{"compound": "(2×2)-O/Ru(0001) (0.25 ML, hcp hollow)", "system": "surface Ru atom (bonded to 9 Ru, and to Cl of the adsorbate; 1.2 Å below the adsorbate-free surface's top heavy atom; one of 2 alike) beside reacted PCl3 (split into ClP (on O and Ru) and 2 × Cl (on Ru)), adsorbate coverage of 0.99 per nm²", "method": "PBEsol ΔSCF on r²SCAN+rVV10 geometries", "remark": "its lab check passed, but had no case like this; other products may be lower", "Ru 3d5/2 binding energy (referenced to the Fermi level, calibrated to one measured line) [eV]": 279.60, "XPS chemical shift of Ru 3d5/2 from the substrate component [eV]": -0.39}
{"compound": "3C-SiC", "space_group": "F-43m, no. 216", "system": "Ta-for-C substitution, Ta relaxes away from the ideal site, net defect charge +1, phonon scattering by carriers not included", "method": "PBEsol (partly with r²SCAN force constants) + T-matrix and Boltzmann transport", "remark": "the same calculation in r2SCAN missed its lab check on dopants that give free carriers; the defect's scattering is probably a little low; may not be converged in the phonon mesh; rough, as it's largely extrapolated to long waves; from a small supercell, whose images affect the defect strongly", "κ_ph (T = 300 K, n_def = 1 × 10²¹ cm⁻³) [W m-1 K-1]": 32.6}
{"compound": "reaction Ir(Cp)* + H* → Ir* + CpH* on Si-terminated IrSi(011) (axes b < a < c)", "method": "rev-vdW-DF2", "remark": "this method missed its lab check; only an estimate, as no saddle converged", "E_act vs. separately adsorbed reactants [eV]": 2.31}
{"compound": "low-density a-InGaZnO4 model with ρ = 4.75 g·cm⁻³", "system": "Zn atom (bonded to 4 O at 1.92 to 2.05 Å), quenched, defect-free, sample ID 2", "method": "HSE06 on r²SCAN geometries", "remark": "such values missed their lab check; a learned potential made the glass", "⁶⁷Zn quadrupolar coupling constant C_Q [MHz]": 19.3}
{"compound": "gas-phase dissociative ionization e⁻ + In(C5Me5)Me2 → In(C5Me5)Me + CH3⁺ + 2 e⁻", "method": "r²SCAN-D4//ωB97X-D3(BJ)", "remark": "not checked against measurements", "0 K thermochemical limit for the reaction [eV]": 12.30}
{"compound": "amorphous InGaO_x (In/Ga = 2/1)", "system": "O atom (bonded to 3 In; 3.55 Å from the defect) at an O vacancy holding one H (charge -1; as H on metal; the missing O was bonded to 3 In and 1 Ga; nearest metals In at 1.7 Å, Ga at 2.2 Å, In at 2.2 Å, Ga at 2.5 Å and Ga at 3.5 Å)", "method": "LAK on r²SCAN geometries", "remark": "such values missed their lab check; a learned potential made the glass; metals trap two of the electrons, and in HSE06 such forms are almost never as stable as charge +1; the sign means little, as η is near 1", "¹⁷O quadrupole coupling constant (C_Q) [MHz]": 2.99}
{"compound": "the Σ83 (735)[11-2] symmetric tilt grain boundary in CsCl-type IrAl", "method": "RPBE", "remark": "not checked against measurements", "grain boundary formation energy [J/m2]": 1.298}
{"compound": "rutile SnO2", "system": "Al-for-Sn substitution, q = -1, defect density 1×10²⁰ cm⁻³, without phonon-carrier scattering, orientational average", "method": "r²SCAN + T-matrix and Boltzmann transport", "remark": "this method missed its lab check on dopants that give free carriers", "κ_L (300 K, defect mass perturbation only) [W m-1 K-1]": 40.6}
{"compound": "KCu4Se3", "space_group": "P4/mmm, no. 123", "system": "crystal structure from r2SCAN", "method": "DFT-PBEsol", "product of bulk resistivity and electron mean free path for current along a, with constant mean free path [×10⁻¹⁶ Ω m²]": 23.6, "product of bulk resistivity and electron mean free path for current along c, with constant mean free path [×10⁻¹⁶ Ω m²]": 121, "product of bulk resistivity and electron mean free path ρ_0λ (constant λ, conductivity averaged over directions) [×10⁻¹⁶ Ω m²]": 32.3}
{"compound": "zircon-type HfSiO4", "system": "B at an interstitial site, minimum-energy geometry along the jump path", "method": "DFT-HSE06", "remark": "not checked against measurements", "relaxation volume (charge state +3, electron reservoir at the VBM) [Å³]": 5.3, "relaxation volume ΔV_rel of the +3 charge state, Fermi energy at the conduction band edge [Å³]": 17.2}
{"compound": "aqueous Zr–N bond cleavage by H2O2 (O–O bond intact) in the Zr(OH)3-NHZr(OH)3 cluster model of an oxidized zirconium nitride surface", "system": "3 additional explicit water molecules, 1 M etchant, pathway in which the metal first binds the incoming group", "method": "ωB97M-V/SMD//B3LYP-D4", "remark": "this method missed its lab check; includes the metal's uptake of water; the metal may hold too few waters; forms with a further bridge, which can be much lower, were left out", "E_el(product complex) − E_el(separated reactants) [kJ mol⁻¹]": -263.5}
{"compound": "monoclinic HfO2", "system": "Mo at an interstitial site, overall spin moment 2 μB when the defect charge is +2, 1 μB when it is +1, metastable arrangement when it is +1", "method": "DFT-r2SCAN", "remark": "the host also self-traps holes; such energies were too low in their lab check", "E_em for hole capture at q = +1 (vertical, if radiative) [eV]": 1.91, "E_abs for hole photoemission to the valence band from q = +2 (vertical) [eV]": 3.59}
{"compound": "the gas-phase dissociative ionization e⁻ + NCO → CN⁺ + O + 2 e⁻", "system": "parent molecule: the neutral radical of the isocyanato ligand", "method": "ωB97M-V//ωB97X-D3(BJ)", "remark": "not checked against measurements", "0 K thermochemical limit for the reaction [eV]": 20.01}
{"compound": "clean (0001)-oriented α-Al2O3 slab", "system": "reaction AlCl3(NH3)2* + 3 H* (on O) → Al vacancy holding 3 H + AlCl3(NH3)2(g) at a top Al atom (originally bonded to 3 O), 1.37 nm^2 surface supercell", "method": "ωB97M-V//r²SCAN+rVV10", "remark": "not checked against measurements; a state may be metastable", "E_des(etch product) [eV]": 3.20}
{"compound": "Ni substituting for W at the Σ9 (114)[1-10] symmetric tilt grain boundary in bcc W", "system": "0.21 nm² of boundary per Ni atom, tensile test along the boundary normal at T = 0 K, in-plane lattice constants held fixed, 34-site bicrystal, shortest in-plane dimension 4.5 Å, boundary separation 13 Å", "method": "DFT-PBEsol", "remark": "not checked against measurements", "ideal tensile strength change vs. pristine GB [%]": -11.4}
{"compound": "one N2 molecule on free-standing monolayer h-BN with a triangular nine-atom hole (six B and three N) whose 9 rim atoms each carry one H", "method": "RPBE-D3(0) on r²SCAN+rVV10 geometries", "remark": "r2SCAN+rVV10 missed its lab check on the few such cases measured", "adsorption energy E_ads in the physisorbed state (negative when bound) [eV]": -0.162}